Simulation summary

Within r2SCAN-D4//ωB97X-D3(BJ), gaseous MoBr⁻ (septet, anion of: molybdenum monobromide) (remark: the quintet is spin-contaminated, so the true gap may differ much) is found to have a ΔE_elec (quintet minus septet) of 0.54 eV.